First-principles data

W3MoS2Se6 (space group P3m1), As substituting for S (next to 3 Mo), 1 in 6 by r²SCAN (remark: doubtful: it includes the strain energy of another functional's geometry) -> substitution energy E_sub 1.83 eV
InTe (space group #140), point defect Sb_In (10-fold site), substitution level 1/16 by optB88-vdW (remark: doubtful: it includes the strain energy of another functional's geometry) -> substitution energy E_sub 1.88 eV
rhombohedral KNbO₃ (space group #160), point defect Ti_Nb, substitution level 1/7 by GGA-PBE -> substitution energy E_sub 1.54 eV
ReMoO₆ (space group #99), point defect Nb_Mo, substitution level 1/4 by GGA-PBE -> substitution energy E_sub -1.86 eV